DFT results

## HfRhIrZn in F-43m
DFT-r2SCAN results
plasma energy: 2.7 eV
root mean square Fermi speed: 0.66 ×10⁶ m/s
coupling weighted logarithmic mean phonon energy: 14 meV
coupling weighted root mean square phonon energy: 16 meV
lambda times mean square phonon energy: 16 meV²
phonon energy below which half of lambda lies: 14 meV